Calculated properties

At the PBEsol level, tetragonal HgTiV in No. 107 (remark: doubtful: the cells may be in different spin or electronic states, so their differences needn't come from the stated change) shows a density of states within about 0.2 eV of the Fermi level of 1.117 states/eV per atom and a mean Fermi velocity of 2.464 10⁵ m/s. At the r²SCAN level, trigonal AgAuCu₂ in No. 156 ((10-10) plane strained biaxially by -1.2%) shows a density of states within about 0.2 eV of the Fermi level of 0.276 states/eV per atom and a mean Fermi velocity of 11.82 10⁵ m/s. According to WC, NiSi in Pmmn has a density of states within about 0.2 eV of the Fermi level of 0.275 states/eV per atom and a mean Fermi velocity of 5.895 10⁵ m/s. At the WC level, rhombohedral B₂NbTa in No. 166 shows a density of states within about 0.2 eV of the Fermi level of 0.202 states/eV per atom and a mean Fermi velocity of 5.952 10⁵ m/s.